Computed values

Task: estimate the r2SCAN+rVV10+SOC result for MgSbO2F (P21/m, #11) (uniaxial strain ∥ [001]: -1%).
Answer: strain energy Es 0.396 meV per atom and uniaxial tensile stress (negative in compression) -0.955 GPa

Task: estimate the rigid-ion Morse (force field) result for K2NiF4-type Ca2SiO4 (I4/mmm) (+2.4% uniaxial strain along [110], other dimensions held).
Answer: strain energy Es 6.349 meV per atom and uniaxial tensile stress (negative in compression) 7.419 GPa

Task: estimate the PET-MAD-S 1.6 (machine-learned potential) result for BN (F-43m, #216) (uniaxial strain ∥ [001]: -1.2%).
Answer: strain energy Es 1.670 meV per atom and uniaxial tensile stress (negative in compression) -7.682 GPa

Q: What does r2SCAN give for SnSi2 (I41/amd, #141) (+1.6% (110) biaxial strain, out-of-plane dimension fixed)?
A: The strain energy Es is 6.431 meV per atom and the average in-plane stress (σxx + σyy)/2 (tensile > 0) is 2.540 GPa.

Q: What does LDA give for wurtzite CdS (P63mc, #186) (+4.5% (0001) biaxial strain)?
A: The strain energy Es is 28.43 meV per atom and the average in-plane stress (σxx + σyy)/2 (tensile > 0) is 4.171 GPa.

Task: estimate the mBEEF result for BeBa2N2 (I4/mmm, #139) (uniaxial strain ∥ [100]: -1.5%).
Answer: strain energy Es 1.436 meV per atom and uniaxial tensile stress (negative in compression) -1.265 GPa

Task: estimate the MACE-MPA-0 (machine-learned potential) result for Zn5S2Se3 (Imm2, #44) (uniaxial strain ∥ [010]: +2.4%).
Answer: strain energy Es 2.962 meV per atom and uniaxial tensile stress (negative in compression) 1.755 GPa

Q: What does r2SCAN give for KHI2 (I4/mcm, #140) (+1.5% (001) biaxial strain)?
A: The strain energy Es is 1.432 meV per atom and the average in-plane stress (σxx + σyy)/2 (tensile > 0) is 0.427 GPa.

Q: What does PBEsol give for Mg2Cd4S3Se3 (P3m1) (+2% biaxial strain in the (0001) plane, other dimensions held)?
A: The strain energy Es is 7.607 meV per atom and the average in-plane stress (σxx + σyy)/2 (tensile > 0) is 2.279 GPa.

Task: estimate the LDA result for Al3AsSb2 (P3m1, #156) (-2.4% (0001) biaxial strain, out-of-plane dimension fixed).
Answer: strain energy Es 14.93 meV per atom and average in-plane stress (σxx + σyy)/2 (tensile > 0) -3.975 GPa

Task: estimate the PET-MAD-S 1.6 (machine-learned potential) result for TiVGe (P4/nmm) (+2.4% shear strain between [001] and [110]).
Answer: strain energy Es 1.933 meV per atom and shearing stress (τ) 1.721 GPa

Q: What does PBEsol give for AuAgBa2Sb2 (Pc, #7) (uniaxial strain ∥ [100]: -0.5%)?
A: The strain energy Es is 0.133 meV per atom and the uniaxial tensile stress (negative in compression) is -0.285 GPa.